Formula & Space group & Method & Magnetization M [Bohr magnetons per atom] \\
\hline
CaH2 & P63/mmc & HSE06+D3 & 0.00 \\
rhombohedral LaGaO₃ & #167 & DFT-HSE06 & 0.00 \\
AlAsO4 & P3121 & r²SCAN+D4 & 0.00 \\
NaSnCl₃ & #161 & DFT-r2SCAN & 0.00 \\
LaNi2RuB2 & Cmmm & DFT-r2SCAN & 0.00 \\
BaSrInNbO₆ & #216 & DFT-r2SCAN & 0.00 \\
ThP₂ & #62 & DFT-r2SCAN & 0.00 \\
Ba₂HfTe₂Se₂ & #62 & r²SCAN+rVV10 & 0.00 \\